Calculated properties

Within r²SCAN+rVV10, a free-standing (011) film of 12 cation layers cut from polar orthorhombic (Pca21) ZrO2 (polar axis c, with 3 H2O taken up on each face and 1 × (H⁺ taken off on the positive face and H⁺ added on the negative face) per 38 Å² cell) (remark: not checked against measurements) is found to have a mean bond length of H2O bound to 1 cation (at the polarization's positive face) of 2.20 Å and a mean Bader charge of H2O bound to 1 cation (at the polarization's positive face) of 0.00 e. Within r²SCAN+rVV10, a theta-Al2O3 (100) slab model (space group C2/m, 6 cation layers, no substrate) (indexed on a 11.8 × 2.9 × 5.6 Å cell, 2×1 cell, with 2 H2O taken up on each face per 33 Å² cell) (remark: not checked against measurements) is found to have a mean bond length of H2O bound to 1 cation (at the surface) of 1.98 Å and a mean Bader charge of H2O bound to 1 cation (at the surface) of -0.05 e. a polar o-phase (Pca21) Hf0.5Zr0.5O2 (101) film with 4 layers of metal ions and vacuum on both sides (polar axis c, Hf and Zr in alternate planes, with 3 H2O taken up on each face and 1 × (H⁺ taken off on the positive face and H⁺ added on the negative face) per 37 Å² cell) was studied in r²SCAN+rVV10 (remark: not checked against measurements), where its mean bond length of H2O bound to 1 cation (at the polarization's negative face) equals 2.35 Å and its mean Bader charge of H2O bound to 1 cation (at the polarization's negative face) equals 0.00 e. an unsupported (110) thin film of fluorite-structured CeO2 (Fm-3m) with 8 cation layers (with 4 HF taken up on each face per 42 Å² cell) was studied in r²SCAN+rVV10 (remark: not checked against measurements), where its mean bond length of H2O bound to 1 cation (at the surface) equals 2.57 Å and its mean Bader charge of H2O bound to 1 cation (at the surface) equals 0.04 e.